* Y2Mo2O7 (space group Fd-3m), +0.8% uniaxial strain along [001]: r2SCAN mass per unit volume 5.879 g cm⁻³, mean nearest-neighbour distance 2.081 Å, shortest bond length from Y to its first coordination sphere 2.227 Å, longest Y bond length in the first coordination shell 2.475 Å, average transverse strain -0.229 %
* TiSeS (space group P-4m2): rev-vdW-DF2 mass per unit volume 3.424 g cm⁻³, mean nearest-neighbour distance 2.343 Å, a-axis lattice constant 3.701 Å, c-axis lattice parameter 11.25 Å, average distance from the Ti site to its 4 nearest neighbors 2.343 Å
* TaHf2S3Se3 (space group Cm): r2SCAN+rVV10 mass per unit volume 7.083 g cm⁻³, mean nearest-neighbour distance 2.539 Å, a-axis lattice constant 13.61 Å, b 3.587 Å, c-axis lattice parameter 8.770 Å, lattice angle β of the conventional cell 107.5 deg
* He (space group P63/mmc): r2SCAN+D3(BJ) (remark: doubtful) mass per unit volume 0.449 g cm⁻³, mean nearest-neighbour distance 2.754 Å, a-axis lattice constant 2.754 Å, c-axis lattice parameter 4.505 Å, average distance from the He site to its 12 nearest neighbors 2.756 Å
* LiLa2AgO2S2 (space group P-4m2): PBEsol mass per unit volume 5.795 g cm⁻³, mean nearest-neighbour distance 2.443 Å, a-axis lattice constant 4.003 Å, c-axis lattice parameter 8.740 Å, average distance from the Ag site to its 4 nearest neighbors 2.535 Å
* Mn4CuGaC2 (space group P-6m2): r2SCAN mass per unit volume 7.019 g cm⁻³, mean nearest-neighbour distance 2.144 Å, a-axis lattice constant 2.862 Å, c-axis lattice parameter 12.58 Å, average distance from the Cu site to its 12 nearest neighbors 2.743 Å
* Sc4C3 (space group I-43d), -2.4% biaxial strain in the (110) plane: HSE06 mass per unit volume 3.955 g cm⁻³, mean nearest-neighbour distance 2.225 Å, shortest bond length from Sc to its first coordination sphere 2.224 Å, longest Sc bond length in the first coordination shell 2.260 Å, lattice strain Δd/d_0 of the (110) planes 1.749 %
* Cu10AlPt (space group P-62m): r2SCAN mass per unit volume 9.828 g cm⁻³, mean nearest-neighbour distance 2.557 Å, a-axis lattice constant 4.450 Å, c-axis lattice parameter 8.449 Å, average distance from the Pt site to its 12 nearest neighbors 2.591 Å